Computed values

compound & symmetry & system & theory & remark & result \\
\hline
amorphous indium gallium oxide with an atomic In:Ga ratio of 1:2 & - & Ga atom (bonded to 5 O; 3.11 Å from the defect) at interstitial H (charge -1; as H on metal; nearest metals Ga at 1.5 Å, In at 3.0 Å, In at 3.0 Å, Ga at 3.1 Å and Ga at 3.2 Å) & r²SCAN & such values missed their lab check; a learned potential made the glass; usually not the lowest form at this charge & gallium-71 quadrupolar coupling C_Q 17.8 MHz; η (EFG) 0.86 \\
the reaction CH3N(CH2)CH3* → CH3N(CH)CH3* + H* on Cu(111) & - & - & rev-vdW-DF2 & - & C-H bond length in the transition state (breaking bond) 1.53 Å; magnitude of the imaginary frequency at the transition state in the rigid-slab approximation 715 cm⁻¹; net atomic Bader charges summed over the adsorbate in the transition state -0.13 e; ZPE correction to Ea,fwd -0.18 eV \\
amorphous InGaZnO₄ (a-InGaZnO₄) & - & Zn atom (bonded to 4 O; 2.33 Å from the defect) at interstitial H (charge -1; as a hydroxyl; nearest metals Ga at 2.2 Å, Zn at 2.3 Å, Ga at 2.7 Å, Ga at 2.7 Å and In at 3.0 Å) & r²SCAN & such values missed their lab check; a learned potential made the glass; metals trap two of the electrons, and in HSE06 such forms are almost never as stable as charge +1 & ⁶⁷Zn NQCC (C_Q) 20.6 MHz; η (EFG) 0.81 \\
a-Si₃N₄ with 4.3 NH₂/nm² and 4.3 NH/nm² & - & MoO2Cl2 adsorbed on a full inhibitor layer of phenol (bound by phenol → C6H5O* + H*; 1.7 per nm²), less one molecule per cell,, surface cell area 1.16 nm² & transition-state theory on optB88-vdW//r2SCAN+rVV10 & not checked against measurements; one patch of a glass that a learned potential made; the slab has a lower form; with estimated vibrations & Arrhenius activation energy of molecular desorption at 400 °C 1.42 eV; log10 of the rate constant for non-dissociative desorption in s⁻¹ at 250 °C 5.0; log10 of the rate constant for non-dissociative desorption in s⁻¹ at 400 °C 8.0; log10 of the rate constant for non-dissociative desorption in s⁻¹ at 550 °C 9.9 \\
gas-phase reaction Cu4I4 → 4 CuI & - & - & ωB97M-V//PBE0-D3(BJ) & not checked against measurements & ΔH_diss at 298 K 672.3 kJ/mol \\
a free-standing (11-20) film of 10 cation layers cut from wurtzite (P63mc) AlN & - & in-plane lattice relaxed, with areas as cut, bare & r2SCAN+rVV10 & not checked against measurements & ⟨d_bond⟩ in cation layer 1 from the surface (both faces averaged) 1.807 Å; ⟨d_bond⟩ in cation layer 2 from the surface (both faces averaged) 1.885 Å; ⟨d_bond⟩ in cation layer 3 from the surface (both faces averaged) 1.896 Å; ⟨d_bond⟩ in cation layer 4 from the surface (both faces averaged) 1.890 Å; ⟨d_bond⟩ in cation layer 5 from the surface (both faces averaged) 1.890 Å \\
hexagonal NbGe₂ & No. 180 & r2SCAN lattice parameters and atomic positions & PBEsol + Boltzmann transport with a constant mean free path & the same calculation in r2SCAN missed its lab check & ordinary low-field Hall coefficient RH for B ∥ a at 295 K (negative for electrons) 3.11 ×10⁻¹⁰ m³/C; ordinary Hall resistivity per unit field ρH/B at 295 K for weak B along c (negative for electron-like conduction) 0.829 ×10⁻¹⁰ m³/C; orientationally averaged weak-field ordinary Hall coefficient at 295 K 2.35 ×10⁻¹⁰ m³/C \\
amorphous indium gallium oxide with an atomic In:Ga ratio of 1:5 & - & O atom (neighbours Ga at 2.00 Å (which has 3 O), Ga at 2.04 Å (5 O), Ga at 2.05 Å (4 O), In at 2.21 Å (5 O); 2.58 Å from the defect) at an O vacancy holding one H (charge +1; as H on metal; the missing O was bonded to 3 Ga; nearest metals Ga at 2.0 Å, Ga at 2.2 Å, Ga at 2.7 Å, Ga at 3.0 Å and Ga at 3.3 Å) & LAK ΔSCF on r2SCAN geometries & not checked against measurements; a learned potential made the glass; includes a lasting rearrangement of the glass; without the cell's charged background, about 0.2 eV higher per unit of positive charge & oxygen 1s core-level binding energy minus its mean value in the film without defects 0.53 eV \\
amorphous InGaZnO_x (In/Ga/Zn molar ratio 1/1/4) & - & In atom (neighbours O at 2.08, 2.09, 2.13, 2.15 and 2.15 Å; nearest metal Zn at 2.88 Å; 4.83 Å from the defect) at an O vacancy (charge +1; the missing O was bonded to 1 In and 2 Zn; nearest metals Zn at 1.6 Å, Zn at 1.7 Å, Zn at 2.7 Å, In at 3.0 Å and In at 3.1 Å) & LAK on r2SCAN geometries & a learned potential made the glass; it may ionize in a larger cell; this form is never the stable one in HSE06 & s-like net spin within the atom's PAW radius 0.002 electrons; atomic p spin population (PAW sphere) 0.001 electrons; net spin of d character in the atom's projector augmented-wave sphere 0.000 electrons \\
Cl substituting for W at the coincidence interface of tetragonal WSi2(110) with Ta-terminated WC-type TaN(0001) & - & one solute atom per 0.71 nm², matched at 4:9 surface cells, rotated by 0.2°, TaN strained by 3.1% and 2.3% & GGA-PBEsol & the same calculation in r2SCAN missed its lab check; an idealized interface, with no sites tried inside the TaN; the conductor would break within itself first & Rice-Wang strengthening energy per solute atom (positive = strengthening, negative = embrittling), solute remaining on the TaN surface -4.84 eV \\
monoclinic La₄Si₄I₃ & No. 12 & structure optimized with r2SCAN, axes chosen so that a > c > b & PBEsol + Boltzmann transport with a constant mean free path & not checked against measurements; without dispersion, so weakly bound layers or chains may lie too far apart & transverse ordinary magnetoresistance Δρ/ρ0 (three-axis mean, B × mean free path = 100 T·nm) 4.3 %; transverse ordinary magnetoresistance Δρ/ρ0 (three-axis mean, B × mean free path = 1000 T·nm) 100 %; ordinary (orbital) longitudinal magnetoresistance averaged over three axes at a field–mean-free-path product of 100 T nm 3.0 %; ordinary (orbital) longitudinal magnetoresistance averaged over three axes at a field–mean-free-path product of 1000 T nm 39 % \\
amorphous InGaZnO_x (In/Ga/Zn molar ratio 2/1/3) & - & O atom (bonded to 1 In and 2 Zn; 2.94 Å from the defect) at interstitial H (charge -1; as H on metal; nearest metals Ga at 1.7 Å, Zn at 2.0 Å, Zn at 2.4 Å, Zn at 2.8 Å and Zn at 3.2 Å) & r²SCAN & not checked against measurements; a learned potential made the glass; usually not the lowest form at this charge; without the cell's charged background, about 0.2 eV higher per unit of positive charge; with the core hole its sign may differ & O 1s binding energy shift in the initial-state approximation, relative to the O mean in the pristine film -0.75 eV; initial-state oxygen 1s core-electron binding energy minus that of the same atom without the defect 0.09 eV \\
diamond (C) & - & Li at an interstitial site & DD-RSH-CAM & the carriers may be the host's own; a lower state may be missing; this method missed its lab check & (1+/0) level relative to the valence band maximum 4.92 eV; (1+/0) level's depth below the conduction band minimum 0.63 eV \\
clean TiN (100) facet & - & CF3C2H4SH adsorbed, surface cell area 1.16 nm² & optB88-vdW//r2SCAN+rVV10 & not checked against measurements & molecular ΔE_ads (negative for binding) -0.97 eV \\
A15 Mo₃Al & - & r2SCAN lattice parameters and atomic positions & HSE & - & ballistic-limit conductance per cross-sectional area, current crossing the (001) plane 0.574 ×10¹⁵ S/m²; ballistic-limit conductance per cross-sectional area, current crossing the (110) plane 0.498 ×10¹⁵ S/m²; ballistic-limit conductance per cross-sectional area, current crossing the (111) plane 0.513 ×10¹⁵ S/m² \\
hydroxylated α-quartz SiO₂(0001) with 9.7 geminal silanols per nm² & - & etch step (*O)2SiF2 + HCl(g) → (*O)SiClF2 + *OH (HCl breaking the Si-O back bond), 1.44 nm² supercell & ωB97M-V//r2SCAN+rVV10 & not checked against measurements & E_ads before reaction (negative = bound) -0.48 eV; reaction energy from the separated reactants to the product 0.71 eV; reaction energy ΔE = E(product) − E(separated reactants), most favorable site found 0.18 eV \\
T-phase (P42/nmc) Hf₀.₅Zr₀.₅O₂ (101) film with 5 layers of metal ions and vacuum on both sides & - & Miller indices referred to a 3.6 × 3.6 × 5.2 Å cell, alternating Hf and Zr planes, under -3% biaxial strain, clean surfaces & one-shot HSE06 on r2SCAN+rVV10 orbitals and geometries & not checked against measurements; the k-mesh can miss a band edge & ionization energy (IE) of the surface toward which the polarization points 7.65 eV; ionization energy of the negative polar surface 8.21 eV; EA of the positively polarized surface 2.19 eV; electron affinity E_vac − EC on the side with negative bound polarization charge 2.75 eV; calculated electronic band gap (counting any surface states) 5.45 eV \\
the gas-phase dissociative ionization e⁻ + SnEtCl3 → SnCl3⁺ + C2H5 + 2 e⁻ & - & - & B2GP-PLYP-D3(BJ)//ωB97X-D3(BJ) & not checked against measurements & reaction threshold energy from thermochemistry at 0 K 11.44 eV \\
otherwise H-covered 4H-SiC(0001) with bilayer steps & - & reaction C2H2(g) → C2H2* (addition to dangling bonds; one C atom bonds to each site) at an atom of a step's edge and a top atom bonded to it (bare C and bare Si), 2.62 nm² cell & transition-state theory on RPBE//r2SCAN+rVV10 & r2SCAN+rVV10 missed its lab check on barriers & log10 r (r in s⁻¹ per free site), from the gas phase at 1 Torr and 1100 °C 2.3; log10 r (r in s⁻¹ per free site), from the gas phase at 1 Torr and 1350 °C 2.5; log10 r (r in s⁻¹ per free site), from the gas phase at 1 Torr and 1600 °C 2.6 \\
H interstitial in 4:1:1 (In:Ga:Sn) amorphous In-Ga-Sn oxide & - & two H–In bonds (1.77 Å, 2.36 Å), first O neighbour of H at 2.26 Å, defect in the -1 charge state & r²SCAN & a learned potential made the glass; this method's wavenumbers just missed their lab check & wavenumber of the stiffest harmonic H mode 1626 cm⁻¹; net Bader charge of H -0.39 e \\
SiCl₂N(C(CH₃)(NCH(CH₃)₂))(CH(CH₃)₂)(ads) on NiSi(111) with Ni/Si surface termination & - & - & rev-vdW-DF2 & - & minimum adsorbate–surface N–Si distance 1.90 Å; minimum adsorbate–surface Si–Ni distance 2.20 Å; longest C-C bond length in the adsorbate 1.54 Å; r_max(C–N), adsorbate-internal bonds 1.50 Å; length of the N–Si bond in the adsorbed state 1.86 Å; r_max(Si–Cl), adsorbate-internal bonds 2.13 Å \\
H interstitial in amorphous In₂O₃ & - & 180-atom model no. 6 & DD-PBE0 & a learned potential made the glass; not checked against measurements & (+1/-1) CTL below the CBM (minimum-energy site for each charge, hydridic H only at -1) -1.00 eV; energy of the conduction band minimum relative to the (+1/-1) transition level, between each charge state's most favourable site -0.83 eV \\
CNH* on the Si-terminated RhSi(011) surface (MnP structure type, axes b < a < c) & - & - & rev-vdW-DF2 & - & minimum adsorbate–surface C–Rh distance 2.01 Å; minimum adsorbate–surface C–Si distance 2.40 Å; minimum adsorbate–surface N–Si distance 1.89 Å; length of the C–N bond in the adsorbed state 1.31 Å; length of the N–H bond in the adsorbed state 1.03 Å \\
surface reaction cyclo[C(CHC)CHCHCHCH](a) → CHCHC(CHC)CHCH(a) on the Ni(111) facet & - & - & rev-vdW-DF2 & - & transition-state C–C bond length for the bond being broken 2.06 Å; magnitude of the imaginary frequency at the transition state in the rigid-slab approximation 372 cm⁻¹; net atomic Bader charges summed over the adsorbate in the transition state -1.00 e; ZPE correction to Ea,fwd -0.10 eV \\
pristine ruthenium (0001) substrate & - & surface Ru atom (bonded to H and 9 Ru, and to C of the adsorbate; level with the adsorbate-free surface's top heavy atom; one of 3 alike) beside intact adsorbed (benzene)(1,3-cyclohexadiene)ruthenium, surface concentration Γ = 0.99 nm⁻² & r2SCAN ΔSCF on r2SCAN+rVV10 geometries & its lab check passed, but had no case like this; partly dissociated, with a bond stretched by over 18%; at best metastable, as a reacted form is lower & Ru 3d5/2 core-electron binding energy (CEBE) from EF on a scale anchored to one measured line 279.72 eV; Ru 3d5/2 core-level shift with respect to the substrate line -0.27 eV; initial-state Ru 3d5/2 chemical shift referenced to the substrate signal -0.23 eV; final-state relaxation term in BE(Ru 3d5/2) − BE(substrate Ru 3d5/2) -0.04 eV \\
the reaction Mo(CH2CHCH2)Cp(CO)2(g) + 8 H2O(g) → Mo(s) + 10 CO(g) + 13 H2(g) & - & - & ωB97M(2) with measured sublimation enthalpies & the same calculation in ωB97M-V missed its lab check & ΔH_rxn(298 K) 10.40 eV \\
tetragonal LaRuSi₃ & No. 107 & r2SCAN lattice parameters and atomic positions & LAK & - & vF (Fermi-surface average) 6.43 ×10⁵ m/s \\
surface-fluorinated monoclinic HfO₂(-111) (F coverage: 18.3 atoms/nm²) & - & ligand transfer F* + SOCl2 → Cl* + SOFCl, which hands Cl to a top Hf atom (originally bonded to 5 F and 3 O), 1.31 nm² supercell & transition-state theory on r2SCAN+rVV10 & this method missed its lab check on barriers; a higher saddle may lie on the way; other bonds change too; the barrier may be largely the molecule's release from another site; the products lie above the transition state; the starting site has a lower form; the surface is metastable, as it has a lower form & log10 r (r in s⁻¹ per free site) from the gas phase at 1 Torr, 150 °C -3.0; log10 r (r in s⁻¹ per free site) from the gas phase at 1 Torr, 250 °C -2.2; log10 r (r in s⁻¹ per free site) from the gas phase at 1 Torr, 350 °C -1.7; log10(k/s⁻¹) from the adsorbed state at 150 °C 1.7; log10(k/s⁻¹) from the adsorbed state at 250 °C 3.9; log10(k/s⁻¹) from the adsorbed state at 350 °C 5.4 \\
(001)-oriented Si₀.₂₅Ge₀.₇₅ (2×1 surface, H-capped apart from the active site) & - & band of the antisymmetric deformation of GeH3 bonded to Si (4 modes per cell) at the reacting site after the step Ge2H6(g) → GeH3* + GeH3* (at the two atoms of one dimer (bare Si and bare Si)), 2.5 nm² surface cell & r2SCAN+rVV10 & not checked against measurements; this method's intensities are noisy on Si and Ge, and weak ones by twofold or more; the product may have lower forms & infrared intensity per cell for polarization perpendicular to the surface 2.3 km/mol \\
Zn-substituted Pbca ZrO₂ (antipolar orthorhombic), Zn/(all cations) = 3.12%, compensating O vacancy site fraction = 1.56% & - & σ = 0, single SQS configuration, Zr₃₁ZnO₆₃ & r²SCAN & not checked against measurements & pseudocubic lattice parameter, shortest axis 5.042 Å; pseudocubic lattice parameter bpc, with apc ≤ bpc ≤ cpc 5.109 Å; longest pseudocubic axis 5.262 Å \\
vacancy-compensated Ba-doped Pca2₁ HfO₂, Ba on 3.12% of cation sites and vacancies on 1.56% of O sites & - & one Hf₃₁BaO₆₃ quasi-random supercell as a single-domain (001) film, equibiaxial strain of -3%, Voigt axes set with 1 on the long axis and 3 on the polarization vector counted from the fluorite structure & r2SCAN+rVV10 & not checked against measurements; functionals disagree widely & piezoelectric stress constant e33 -0.60 C/m2 \\
partially Cl-substituted Si(110):H (one H per top Si atom, 2.4 H nm⁻² exchanged for Cl) & - & 1.25 nm² supercell & rev-vdW-DF2//r2SCAN+rVV10 & r2SCAN+rVV10 missed its lab check on level shifts & shift of the vacuum level from the unmodified surface, relative to the potential deep in the slab 0.46 eV \\